We ran DFT (PBEsol) on Sb solute in Cu under −0.5 GPa at T = 250 °C (remark: positive pressure is hydrostatic tension) and found that its vacancy-impurity binding energy EB is 0.475 eV and its solute-induced relaxation volume is 10.9 Å3.